Calculated properties

| crystal | space group | system | theory | net magnetic moment μ [μB/atom] | experimental value |
|---|---|---|---|---|---|
| NiCoRu | P2₁/m, monoclinic | (001)-oriented surface, 12.3 Å slab | PBEsol | 0.6 | - |
| PtNi | P6̄m2, hexagonal | (112̄0)-oriented surface, 8.0 Å slab | PBEsol | 0.6 | - |
| Fe3Co2 | - | (0001) film, about 8 Å thick ({111} on the underlying cubic axes), with Pt for the outermost Co | PBEsol | 2.1 | - |
| PbMnCl2I2 | P2/m | - | HSE06 | 0.8 | - |
| L12 Fe3Pt | Pm-3m | - | PBEsol | 2.1 | saturation moment per atom 2.24 μB (Cu3Au type, 0 K, ordered state) |
| cubic perovskite potassium manganese fluoride | Pm3̄m, cubic | - | PBE | 1.0 | - |
| Ge2MoCrTe6 | R3 | sheet, 2 layers | PBE | 0.6 | - |
| CoFe₂Mn₂ | C2/m, monoclinic | (100)-oriented surface, 17.2 Å slab | r²SCAN | 2.2 | - |